DFT results

r2SCAN with a full core hole gives an O atom (neighbours Ga at 1.82 Å (which has 4 O), Zn at 1.87 Å (4 O), Ga at 1.88 Å (3 O); 3.06 Å from the defect) at an O vacancy (charge 0; the missing O was bonded to 3 Ga; nearest metals Ga at 1.4 Å, Ga at 1.7 Å, Ga at 1.9 Å, Zn at 3.5 Å and Zn at 3.5 Å) in amorphous In-Ga-Zn oxide (In:Ga:Zn = 1:3:2) (1 eV broadening, energy scale calibrated to ZnO's measured peak) (remark: not checked against measurements; a learned potential made the glass) an O K-edge XAS peak cross-section (1st of 3 peaks) of 1.10 Mb, a cross section at the 2nd of 3 maxima in the O K-edge NEXAFS of 1.11 Mb and an O K-edge XANES intensity at the top of peak 3 of 3 (as a cross section) of 0.52 Mb.

LAK with a full core hole on r2SCAN geometries gives an O atom (neighbours Ga at 1.82 Å (which has 4 O), Ga at 1.89 Å (4 O), In at 2.24 Å (6 O); 1.53 Å from the defect) at an O vacancy (charge +2; the missing O was bonded to 2 Ga and 1 Zn; nearest metals Ga at 1.9 Å, Ga at 2.0 Å, Zn at 2.7 Å, Zn at 2.8 Å and Zn at 3.2 Å) in a-InGaZnO<sub>4</sub> (cooling rate 3 K/ps) (smeared by 1 eV, energy axis anchored to the peak position measured for ZnO) (remark: not checked against measurements; a learned potential made the glass) an O K-edge XAS peak cross-section (1st of 2 peaks) of 1.20 Mb and a cross section at the 2nd of 2 maxima in the O K-edge NEXAFS of 0.64 Mb.

LAK with a full core hole on r2SCAN geometries gives an O atom (neighbours Ga at 1.85 Å (which has 4 O), Zn at 1.87 Å (3 O), Zn at 2.00 Å (5 O)) in amorphous mixed oxide of indium, gallium and zinc in the atomic proportions 2:1:1 (quenched sample no. 2, free of defects, convolved with a 1 eV broadening function, energies calibrated on the observed peak of ZnO) (remark: not checked against measurements; a learned potential made the glass) an O K-edge XAS peak cross-section (1st of 4 peaks) of 0.80 Mb, a cross section at the 2nd of 4 maxima in the O K-edge NEXAFS of 0.85 Mb, an O K-edge XANES intensity at the top of peak 3 of 4 (as a cross section) of 0.75 Mb and an O K-edge XAS peak cross-section (peak 4 of 4) of 0.57 Mb.

r2SCAN with half a core hole predicts that an O atom (neighbours Ga at 1.82 Å (which has 4 O), Zn at 1.95 Å (4 O), Zn at 1.99 Å (4 O); 2.77 Å from the defect) at an O vacancy (charge +2; the missing O was bonded to 1 In, 2 Ga and 1 Zn; nearest metals Zn at 2.3 Å, In at 2.6 Å, Ga at 2.8 Å, Ga at 2.9 Å and Ga at 3.1 Å) in amorphous mixed oxide of indium, gallium and zinc in the atomic proportions 1:3:6 (smeared by 1 eV, energy axis anchored to the peak position measured for ZnO) (remark: not checked against measurements; a learned potential made the glass) has an O K-edge XAS peak cross-section (1st of 3 peaks) of 1.19 Mb, a cross section at the 2nd of 3 maxima in the O K-edge NEXAFS of 1.18 Mb and an O K-edge XANES intensity at the top of peak 3 of 3 (as a cross section) of 0.48 Mb.